Calculated properties

MgCdTe2 (P3m1)
functional: r2SCAN+rVV10 shifted to the HSE06 gap
long-wavelength refractive index: 2.77
high-frequency dielectric constant ε∞: 7.70
optical constant n at 589 nm: 3.21
optical birefringence (λ → ∞): 0.134
birefringence at 589 nm: 0.227
optical absorption edge at 1 μm⁻¹ (direct transitions only): 1.95 eV

K₂MoOCl₅ (Pnma)
functional: r2SCAN+U+rVV10 shifted to the HSE06 gap
long-wavelength refractive index: 1.89
high-frequency dielectric constant ε∞: 3.57
optical constant n at 589 nm: 1.96
optical birefringence (λ → ∞): 0.011
birefringence at 589 nm: 0.011
Abbe number: 14

TlCuPu2Se4 (Cmcm)
functional: r2SCAN+rVV10 shifted to the HSE06 gap
long-wavelength refractive index: 2.89
high-frequency dielectric constant ε∞: 8.36
optical constant n at 589 nm: 3.08
optical birefringence (λ → ∞): 0.131
birefringence at 589 nm: 0.302
optical absorption edge at 1 μm⁻¹ (direct transitions only): 1.42 eV

Cs₂KAlP₂ (cesium potassium aluminum phosphide) (Ibam)
functional: r2SCAN+rVV10 shifted to the HSE06 gap
long-wavelength refractive index: 2.44
high-frequency dielectric constant ε∞: 5.96
optical constant n at 589 nm: 2.79
optical birefringence (λ → ∞): 0.057
birefringence at 589 nm: 0.123
optical absorption edge at 1 μm⁻¹ (direct transitions only): 2.03 eV

SmBi₂O₄I (P4/mmm)
functional: r2SCAN shifted to the HSE06 gap
long-wavelength refractive index: 2.42
high-frequency dielectric constant ε∞: 5.86
optical constant n at 589 nm: 2.58
optical birefringence (λ → ∞): 0.118
birefringence at 589 nm: 0.156
optical absorption edge at 1 μm⁻¹ (direct transitions only): 2.59 eV

CsGdS2 (R-3m)
functional: r2SCAN+rVV10 shifted to the HSE06 gap
long-wavelength refractive index: 2.19
high-frequency dielectric constant ε∞: 4.81
optical constant n at 589 nm: 2.30
optical birefringence (λ → ∞): 0.068
birefringence at 589 nm: 0.088
Abbe number: 14

Cs₁₃Nb₂In₆As₁₀ (cesium niobium indium arsenide) (P-1)
functional: r2SCAN+rVV10 shifted to the HSE06 gap
long-wavelength refractive index: 2.93
high-frequency dielectric constant ε∞: 8.56
optical constant n at 589 nm: 3.30
optical birefringence (λ → ∞): 0.331
birefringence at 589 nm: 0.783
optical absorption edge at 1 μm⁻¹ (direct transitions only): 0.73 eV

Rb₂AgBr₂Cl₂ (Pmm2)
functional: r2SCAN+rVV10 shifted to the HSE06 gap
long-wavelength refractive index: 2.04
high-frequency dielectric constant ε∞: 4.18
optical constant n at 589 nm: 1.62
optical birefringence (λ → ∞): 0.678
birefringence at 589 nm: 0.201
optical absorption edge at 1 μm⁻¹ (direct transitions only): 1.48 eV

LaBi₃O₄Cl₄ (Amm2)
functional: r2SCAN shifted to the HSE06 gap + spin-orbit coupling
long-wavelength refractive index: 2.28
high-frequency dielectric constant ε∞: 5.20
optical constant n at 589 nm: 2.38
optical birefringence (λ → ∞): 0.159
birefringence at 589 nm: 0.180
Abbe number: 18

LiNbCl₆ (lithium niobium chloride) (R-3)
functional: r2SCAN+rVV10 shifted to the HSE06 gap
long-wavelength refractive index: 2.16
high-frequency dielectric constant ε∞: 4.65
optical constant n at 589 nm: 2.32
optical birefringence (λ → ∞): 0.025
birefringence at 589 nm: 0.038
Abbe number: 7.9

MnSnF₄ (manganese tin fluoride) (C2)
functional: r2SCAN+U+rVV10 shifted to the HSE06 gap
long-wavelength refractive index: 1.72
high-frequency dielectric constant ε∞: 2.96
optical constant n at 589 nm: 1.76
optical birefringence (λ → ∞): 0.067
birefringence at 589 nm: 0.083
Abbe number: 26

NaYb(CO₃)₂ (Pmc2₁)
functional: r2SCAN shifted to the HSE06 gap
long-wavelength refractive index: 1.76
high-frequency dielectric constant ε∞: 3.08
optical constant n at 589 nm: 1.82
optical birefringence (λ → ∞): 0.216
birefringence at 589 nm: 0.269
Abbe number: 12